| Formula | Case | Theory | Remark | Result |
|---|---|---|---|---|
| (101) surface of α-cristobalite SiO2 with 4.9 Q³ silanols per nm² | reaction O-WF5* + tBuOH → O-WF4(OtBu)* + HF (co-reactant's ligand exchange; following O-H* + WF6 → O-WF5* + HF; the grafted W is bonded to one O of the surface), 1.63 nm² cell | HSE06-D3(BJ)//r2SCAN+rVV10 | - | calculated thin-slab band gap with surface states for the starting surface 4.50 eV; highest occupied level of the slab relative to the vacuum level before the reaction -9.40 eV; lowest unoccupied eigenvalue of the slab prior to the step (E_vac = 0) -4.90 eV; calculated E_LUMO − E_HOMO of the thin slab in the TS configuration (surface states counted) 4.80 eV; calculated E_LUMO − E_HOMO of the thin slab after the step (surface states counted, any volatile product removed) 5.05 eV; highest occupied level of the slab relative to the vacuum level after the reaction and removal of any gaseous product -9.00 eV |
| H-covered Si(110) with one adatom bound to each topmost Si | etch step (*Si)(*SiH)2Si• + FNO(g) → (*Si)(*SiH)2SiF + NO(g) (the dangling bond taking F from FNO), 1.25 nm² cell | HSE06-D3(BJ)//r2SCAN+rVV10 | its k-points omit Γ, so the gap may be too wide | calculated electronic band gap of the thin slab prior to the step, with surface states included 1.57 eV; highest occupied level of the slab relative to the vacuum level before reaction -5.28 eV; vacuum-referenced lowest unoccupied eigenvalue of the slab prior to the step -3.71 eV |